Compound & Symmetry & Case & Functional & Remark & Result \\
\hline
Sc$_{4}$ZrZn & P4/mmm & substitutional Ag on the Zn site, 1 out of 4 & r2SCAN+SOC & - & energy of substitution 0.46 eV \\
Mg2GeO4 & Pbam & (010) surface, 9.0 Å film & DFT-PBEsol & - & surface energy σ 1.34 J/m2 \\
Cr$_{2}$CoB$_{2}$ & P4/mbm & neutral Co-site vacancy, calculated in a cell of 40 atoms & DFT-r2SCAN & - & average outward displacement of the defect's nearest neighbors 0.028 angstrom; maximum host-atom displacement Δr$_{max}$ 0.059 angstrom \\
Ti$_{3}$VC$_{2}$N$_{2}$ & Cm & neutral N-site vacancy (next to 5 Ti and 1 V), calculated in a cell of 32 atoms & DFT-r2SCAN & - & density of states N(E) averaged over approximately E$_{F}$ ± 0.4 eV 0.406 states/eV per atom \\
Mg$_{6}$YTi & P4/mmm & - & SOGGA & - & density of states N(E) averaged over approximately E$_{F}$ ± 0.4 eV 0.971 states/eV per atom; largest local spin magnetic moment μ$_{spin}$ 0.001 Bohr magnetons \\
Ga$_{6}$P$_{5}$As & P31m & - & HISS & - & calculated direct gap E$_{g}$,dir 2.343 eV; harmonic average of the effective mass of holes over crystal directions 0.266 mₑ \\
CuAg2InTiSe4 & P-42m & - & DFT-HSE06 & - & formation energy per atom -0.61 eV per atom \\
Sr2ScNbO6 & P21/c & (010) surface, 8.5 Å film & optPBE-vdW & doubtful: it includes the strain energy of another functional's geometry & surface energy σ 1.34 J/m2 \\
HfTi$_{4}$N & P-1 & substitutional vanadium on the Ti site (14-fold site), 1 out of 24 & DFT-PBEsol & - & a-axis length 5.168 angstrom; cell parameter along the b axis 5.610 angstrom; unit-cell edge length c 7.048 angstrom; ⟨d$_{NN}$⟩ (dopant site, 2-fold coordination) 1.998 angstrom; relative change in volume per atom -0.644 % \\
ZrRuI$_{6}$ & P31m & neutral Ru self-interstitial, 24-atom supercell, referenced to the pure elements & DFT-r2SCAN & doubtful: it includes the strain energy of another functional's geometry & E$_{f}$ 2.56 eV \\
La$_{2}$Au$_{4}$AgGa$_{3}$ & C222 & substitutional Li on the Au site (site 2 of 3), 1 out of 12 & DFT-PBEsol & - & energy of substitution 0.29 eV \\
AlBiNi2Ti2 (110) & I-42d & film thickness 10.3 Å & HISS+SOC & - & CBM depth below vacuum 3.76 eV \\
Mg$_{2}$Ir$_{3}$Zn$_{3}$ & Amm2 & (010) face, 17.8 Å thick layer & DFT (LDA) & doubtful: it includes the strain energy of another functional's geometry & surface energy σ 2.07 J/m2 \\
Pb$_{2}$SnSe$_{2}$Te & P3m1 & substitutional Sb on the Sn site, 1 out of 4 & TM & doubtful: it includes the strain energy of another functional's geometry & energy of substitution 1.06 eV \\
La$_{3}$RhNi$_{2}$Sn$_{3}$ & P-62m & (10-10) face, 6.4 Å thick layer & DFT-PBEsol & - & E$_{vac}$ − E$_{F}$ 2.63 eV \\
Ta$_{3}$NbV$_{2}$C$_{6}$ & P3m1 & - & DFT-r2SCAN & - & a-axis length 3.103 angstrom; unit-cell edge length c 15.04 angstrom \\